According to r2SCAN on r2SCAN+rVV10 geometries, a surface O atom (bonded to H and 2 Al; donating an H bond to O; 2.6 Å below the adsorbate-free surface's top heavy atom) beside intact adsorbed HfBr4 on Al2O3 (amorphous, 7.2 surface OH per nm²) (adsorbed at a surface density of 0.90 × 10¹⁴ per cm²) (remark: one small patch, and a learned potential made the glass; the surface is metastable, as it has a lower form; a bond of the surface opens) has a ground-state Bader charge of O of -1.54 e and a q_Bader(O) with the core hole (hole charge included) of -0.92 e.

According to r2SCAN meta-GGA, interstitial Mg at the Lomer edge dislocation in Si [Fd-3m] (Burgers vector 1/2⟨110⟩, line along ⟨110⟩, glide plane (001), core structure: 5/7 ring, one defect per 15.4 Å of line) (remark: this method missed its lab check; the crystal between the cell's cores is strongly sheared) has a binding energy to the dislocation (positive = attractive) for a mid-gap Fermi level, charge state +1 at the core and +2 in the bulk of 1.07 eV, a defect–dislocation binding energy for q = +2, positive for attraction of 0.84 eV and a defect–dislocation binding energy for q = +1, positive for attraction of 1.27 eV.

According to harmonic transition-state theory on rev-vdW-DF2, the reaction MoF6* + Si* → MoF5* + SiF* on Si-terminated tetragonal MoSi2(112) precovered with 16.9 Si per nm² (periodic surface cell of 1.24 square nanometres) (remark: this method missed its lab check on clean surfaces' barriers; the layer rearranges into a lower form than its reference; the surface itself rearranges; the layer has a lower arrangement that the search missed; the path may rise further; only an estimate, as no saddle converged; may be too fast, as any rise to the separated fragments isn't counted) has a lg(k_f/s⁻¹) at 200 °C, site-normalised, unit coverages of -1.6, a lg(k_f/s⁻¹) at 300 °C, site-normalised, unit coverages of 0.9 and a lg(k_f/s⁻¹) at 400 °C, site-normalised, unit coverages of 2.7.

At the HSE06 hybrid DFT level, self-trapped holes (a peroxide at charge +2) in amorphous In-Ga-Zn oxide (In:Ga:Zn = 2:1:1) (mean over sites at the top of the valence band, Fermi level at the conduction band minimum, against the perfect film) (remark: a learned potential made the glass; not checked against measurements, and a related check on crystals missed) shows an E^f (q = +2) of 2.76 eV.